[r²SCAN+rVV10 on rescaled rev-vdW-DF2 geometries] outward O diffusion at Si-terminated C54 TiSi2(111), axes a < b < c, the most weakly bound atom of an adsorbed layer of 4.4 O atoms/nm² (3 per cell), with the others left on the surface, from its most stable site 2.15 to 4.3 Å deep to that up to 2.15 Å deep (remark: not checked against measurements; the clean surface is partly reconstructed; not the effective barrier, as the route passes a lower minimum that would trap the atom): ETS − EIS without zero-point energy = 0.54 eV